gas-phase ion-pair formation e⁻ + Sn(OMe)4 → Sn(OMe)3⁻ + OCH3⁺ (rearranged) + e⁻ by CCSD(T)//ωB97X-D3(BJ) (remark: not checked against measurements) → 0 K thermochemical limit for the reaction 7.27 eV
gas-phase dissociative electron attachment e⁻ + TaCl4(OMe) → TaCl4⁻ + OCH3 by CCSD(T)//ωB97X-D3(BJ) (remark: not checked against measurements; a ground state's spin is unsure) → 0 K thermochemical limit for the reaction 2.35 eV
gas-phase dissociative ionization WOCl₄(py) + e⁻ → WOCl₄ + C5H5N⁺ + 2 e⁻, py: pyridine by ωB97M-V//ωB97X-D3(BJ) (remark: not checked against measurements) → 0 K thermochemical limit for the reaction 10.17 eV
dissociative ionization of gaseous Cr(CO)₅(PF₃) to Cr(CO)₄(PF₃)⁺ + CO + 2e⁻ by electron impact by B2GP-PLYP-D3(BJ)//ωB97X-D3(BJ) (remark: not checked against measurements; the double hybrid and the other functionals disagree; a ground state's spin is unsure) → 0 K thermochemical limit for the reaction 11.02 eV
reaction Cr(C₂H₄)(CO)₅(g) + e⁻ → Cr(C₂H₄)(CO)₄(g) + CO⁺(g) + 2e⁻ by r²SCAN-D4//ωB97X-D3(BJ) (remark: not checked against measurements) → 0 K thermochemical limit for the reaction 15.42 eV
gas-phase dissociative ionization e⁻ + AlMe2(SMe) → AlMe2 + SMe⁺ (rearranged) + 2 e⁻ by ωB97M-V//ωB97X-D3(BJ) (remark: not checked against measurements) → 0 K thermochemical limit for the reaction 11.86 eV
gas-phase dissociative ionization e⁻ + GeMe3(dmp) → GeMe2(dmp)⁺ + CH3 + 2 e⁻, dmp: 3-dimethylaminopropyl by ωB97M-V//ωB97X-D3(BJ) (remark: not checked against measurements) → 0 K thermochemical limit for the reaction 7.44 eV
dissociative electron attachment to gas-phase WF₅(OH) yielding F⁻ and WF₄(OH) by CCSD(T)//ωB97X-D3(BJ) (remark: not checked against measurements) → 0 K thermochemical limit for the reaction 1.41 eV
gas-phase ion-pair formation e⁻ + IrCp(vtms) → Ir(vtms)⁺ (rearranged) + Cp⁻ + e⁻, vtms: vinyltrimethylsilane by PBE0-D3(BJ)//ωB97X-D3(BJ) (remark: not checked against measurements) → 0 K thermochemical limit for the reaction 8.37 eV
gas-phase ion-pair formation e⁻ + Ti(NMe2)3(OSiH3) → Ti(NMe2)2(OSiH3)⁻ + NMe2⁺ (rearranged) + e⁻ by PBE0-D3(BJ)//ωB97X-D3(BJ) (remark: not checked against measurements; a ground state's spin is unsure) → 0 K thermochemical limit for the reaction 8.84 eV
gas-phase dissociative electron attachment e⁻ + AuMe3(PMe3) → AuMe2(PMe3) + CH3⁻ by CCSD(T)//ωB97X-D3(BJ) (remark: not checked against measurements) → 0 K thermochemical limit for the reaction 2.44 eV
gas-phase dissociative electron attachment e⁻ + ZnMe2(SMe2) → ZnMe(SMe2) + CH3⁻ by CCSD(T)//ωB97X-D3(BJ) (remark: not checked against measurements) → 0 K thermochemical limit for the reaction 3.18 eV
gas-phase dissociative electron attachment e⁻ + TeMePh → TePh + CH3⁻ by B2GP-PLYP-D3(BJ)//ωB97X-D3(BJ) (remark: not checked against measurements) → 0 K thermochemical limit for the reaction 2.16 eV
gas-phase ion-pair formation e⁻ + S(NHMe)(NEtMe) → S(NHMe)⁻ + NEtMe⁺ (rearranged) + e⁻ by PBE0-D3(BJ)//ωB97X-D3(BJ) (remark: not checked against measurements) → 0 K thermochemical limit for the reaction 6.32 eV
gas-phase dissociative electron attachment e⁻ + LaCp2Br → LaCp2⁻ + Br by r²SCAN-D4//ωB97X-D3(BJ) (remark: not checked against measurements; a ground state's spin is unsure) → 0 K thermochemical limit for the reaction 4.20 eV
gas-phase dissociative ionization e⁻ + PCl2(OSiMe3) → PCl(OSiMe3) + Cl⁺ + 2 e⁻ by CCSD(T)//ωB97X-D3(BJ) (remark: not checked against measurements) → 0 K thermochemical limit for the reaction 16.39 eV
gas-phase dissociative ionization e⁻ + PMe2(tBu) → PMe(tBu)⁺ + CH3 + 2 e⁻ by CCSD(T)//ωB97X-D3(BJ) (remark: not checked against measurements) → 0 K thermochemical limit for the reaction 10.48 eV
dissociative electron attachment to gas-phase Mn(CO)₄ producing Mn(CO)₃⁻ and CO by CCSD(T)//ωB97X-D3(BJ) (remark: not checked against measurements; some of this molecule's thresholds have a large triples correction; a ground state's spin is unsure) → 0 K thermochemical limit for the reaction 0.14 eV
gas-phase ion-pair production from NbCl₅(thf) by electron impact, giving NbCl₄(thf)⁺ + Cl⁻, thf: tetrahydrofuran by ωB97M-V//ωB97X-D3(BJ) (remark: not checked against measurements) → 0 K thermochemical limit for the reaction 6.42 eV
the gas-phase ion-pair formation e⁻ + SbCl3(NHMe2) → SbCl2(NHMe2)⁺ + Cl⁻ + e⁻ by PBE0-D3(BJ)//ωB97X-D3(BJ) (remark: not checked against measurements) → 0 K thermochemical limit for the reaction 6.07 eV
gas-phase electron-impact dissociative ionization of WOCl₄·py to WOCl₃·py⁺ + a neutral Cl atom, with 2 electrons outgoing, py: pyridine by B2GP-PLYP-D3(BJ)//ωB97X-D3(BJ) (remark: not checked against measurements) → 0 K thermochemical limit for the reaction 9.81 eV
the gas-phase dissociative ionization e⁻ + TiF4(NH3) → TiF3(NH3)⁺ + F + 2 e⁻ by CCSD(T)//ωB97X-D3(BJ) (remark: not checked against measurements) → 0 K thermochemical limit for the reaction 12.70 eV
the gas-phase dissociative electron attachment e⁻ + SeCl(OSiMe3) → SeCl + OSiMe3⁻ by CCSD(T)//ωB97X-D3(BJ) (remark: not checked against measurements) → 0 K thermochemical limit for the reaction -0.11 eV
gas-phase dissociative ionization e⁻ + SnCl2(SMe2) → SnCl(SMe2) + Cl⁺ + 2 e⁻ by CCSD(T)//ωB97X-D3(BJ) (remark: not checked against measurements) → 0 K thermochemical limit for the reaction 16.92 eV